Computed values

Task: estimate the DFT (r2SCAN) result for Sc2FeGa8 (space group P4/mmm, #123).
Answer: crystallographic density Dx 6.47 g/cm3, decomposition energy (negative if stable) 5 meV atom⁻¹, cohesion energy 3.63 eV per atom and DOS at EF 0.38 per eV per atom

Task: estimate the r2SCAN+D4 result for nevskite (bismuth monoselenide) (space group P-3m1, #164).
Answer: crystallographic density Dx 7.88 g/cm3, decomposition energy (negative if stable) 5 meV atom⁻¹ and DOS at EF 0.06 per eV per atom
When it is measured, the density is 7.98 g/cm³.

Q: What does DFT (r2SCAN) give for YZr2Pd9 (space group P4/mmm, #123)?
A: The crystallographic density Dx is 10.41 g/cm3, the decomposition energy (negative if stable) is -3 meV atom⁻¹, the cohesion energy is 5.24 eV per atom and the DOS at EF is 0.11 per eV per atom.

Q: What does r2SCAN+rVV10 give for tetrafluoroethylene (space group P21/c, #14)?
A: The crystallographic density Dx is 2.39 g/cm3, the decomposition energy (negative if stable) is 428 meV atom⁻¹ and the cohesion energy is 4.40 eV per atom.

Q: What does DFT (r2SCAN) give for ZrZnIn (space group Cmmm, #65)?
A: The crystallographic density Dx is 7.67 g/cm3, the decomposition energy (negative if stable) is 23 meV atom⁻¹, the cohesion energy is 3.55 eV per atom and the DOS at EF is 0.41 per eV per atom.

Q: What does r2SCAN+rVV10 give for Mg2Pt3In (space group Cmmm, #65)?
A: The crystallographic density Dx is 12.96 g/cm3, the decomposition energy (negative if stable) is 1 meV atom⁻¹, the cohesion energy is 4.90 eV per atom and the DOS at EF is 0.19 per eV per atom.

Q: What does DFT (r2SCAN) give for Y5HfN6 (space group C2/m, #12)?
A: The crystallographic density Dx is 6.99 g/cm3, the decomposition energy (negative if stable) is -14 meV atom⁻¹, the cohesion energy is 6.62 eV per atom and the DOS at EF is 0.12 per eV per atom.

Task: estimate the DFT (r2SCAN) result for ZrSn2O6 (space group P-31m).
Answer: crystallographic density Dx 6.41 g/cm3, decomposition energy (negative if stable) 99 meV atom⁻¹ and cohesion energy 5.61 eV per atom

Q: What does DFT (r2SCAN) give for Fe7Ga3 (space group C2/m)?
A: The crystallographic density Dx is 8.07 g/cm3, the decomposition energy (negative if stable) is 18 meV atom⁻¹, the cohesion energy is 4.22 eV per atom and the DOS at EF is 0.42 per eV per atom.

Task: estimate the r2SCAN+rVV10 result for Sc3C (space group R-3m, #166) (spin polarisation off).
Answer: crystallographic density Dx 3.10 g/cm3, cohesion energy 5.43 eV per atom and DOS at EF 1.348 per eV per atom

Task: estimate the r2SCAN+rVV10 result for 2H-tungsten disulfide (spin polarisation off).
Answer: crystallographic density Dx 7.48 g/cm3 and cohesion energy 5.76 eV per atom
Measurements on WS2 (C7, P63/mmc) find a density of 7.5 g/cm³. Measurements on WS2 (P63/mmc) find a cohesive energy of 5.78 eV per atom.

Q: What does r2SCAN+rVV10 give for MgCdGe2P4 (space group I-4)?
A: The crystallographic density Dx is 3.82 g/cm3, the decomposition energy (negative if stable) is 4 meV atom⁻¹ and the cohesion energy is 3.46 eV per atom.

Q: What does DFT (r2SCAN) give for RbYSe2 (space group P63/mmc)?
A: The crystallographic density Dx is 4.49 g/cm3, the decomposition energy (negative if stable) is -159 meV atom⁻¹ and the cohesion energy is 4.52 eV per atom.

Q: What does DFT (r2SCAN) give for Na2NiP2 (space group Cmcm, #63)?
A: The crystallographic density Dx is 2.89 g/cm3, the decomposition energy (negative if stable) is 16 meV atom⁻¹ and the cohesion energy is 3.25 eV per atom.

Task: estimate the r2SCAN+U result for ilmenite cobalt titanate.
Answer: crystallographic density Dx 4.97 g/cm3 and decomposition energy (negative if stable) -1 meV atom⁻¹
As measured, CoTiO3 (R-3) has a density of 5 g/cm³ (rhombohedral, 298 K).

Task: estimate the DFT (r2SCAN) result for Ba5In2Al3Sn (space group P-6m2, #187).
Answer: crystallographic density Dx 4.96 g/cm3, decomposition energy (negative if stable) -1 meV atom⁻¹, cohesion energy 3.17 eV per atom and DOS at EF 0.39 per eV per atom